First-principles data

[DFT-r2SCAN] monoclinic Y2Ti(AsF6)4F6 (C2/m): calculated bandgap = 4.8 eV
[DFT-r2SCAN] monoclinic Nb35WN18 (Cm), (010) surface: surface energy γ = 2.8 J/m2
[r²SCAN+rVV10] cubic SrBr2 (Pa-3): magnetization M = 0.0 μ_B/atom
[DFT-r2SCAN] trigonal Nd3Ac5O12 (P3m1): crystallographic density D_x = 8.45 g/cc, formation energy with respect to competing phases = 17 meV atom⁻¹
[DFT-HSE06] monoclinic NaAl7O2N6 (P2/m): calculated bandgap = 4.5 eV
[DFT-HSE06] monoclinic Ta2Te2O11 (P2_1/c): calculated direct gap E_g^dir = 2.85 eV
[r²SCAN+U] triclinic NaCa3CeV3O13 (P-1): bulk modulus K = 78 GPa
[DFT-r2SCAN] orthorhombic Fe3Co5NiGaSi2 (Pmn2_1): magnetization M = 1.4 μ_B/atom